Crystal; Symmetry; System; Theory; Result
Pb2CdS3; P-3m1; Br substituting for S (next to 3 Cd and 3 Pb), 1 in 27; r2SCAN meta-GGA; "lattice constant a 4.095 Å; lattice constant c 10.17 Å; mean dopant-site bond length (CN = 6) 3.071 Å; relative variation of the volume per atom 0.911 %"
Y8GaSb3Te4; No. 166; tin substituting for antimony (Sn_Sb), substitution level 1/6; DFT (PBEsol); D(E) averaged from about 0.4 eV below to about 0.4 eV above EF 0.318 states/eV per atom